First-principles data

Within optB88-vdW//r2SCAN+rVV10, the reaction SiMe2Cl2 → C2H5Cl2Si* + H* (by C-H scission; SiMe2Cl2 = dichlorodimethylsilane) on bare Ru(0001) (1.01 nm² cell) (remark: r2SCAN+rVV10 missed its lab check on barriers) is found to have an activation barrier relative to the adsorbed state of 0.64 eV and an ETS relative to the separated reactants of -0.09 eV.